compound, symmetry, theory, remark, ΔE_f [eV atom⁻¹], experiment
nickel selenide, P42/mnm, MS0, doubtful: it includes the strain energy of another functional's geometry, -0.17, NiSe (phase not stated): formation enthalpy = -14.7 kcal/mol (precipitated)
Ba3Ag2Sn2, C2/m, PET-OMat-S (machine-learned potential), -, -0.50, -
NiSn2, Pnma, OFR2, doubtful: it includes the strain energy of another functional's geometry, -0.11, -
Li2BaAs2, I4/mmm, WC, doubtful: it includes the strain energy of another functional's geometry, -0.87, -
Re3Fe3AlGa, Fmmm, PET-OMat-S (machine-learned potential), -, 0.07, -
Nb3Ge2, P4/mbm, LDA, doubtful: it includes the strain energy of another functional's geometry, -0.48, -
Ir2ZnGa, P4/mmm, PBEsol, -, -0.33, -
TiV5, Cmmm, MACE-MPA-0 (machine-learned potential), -, 0.04, -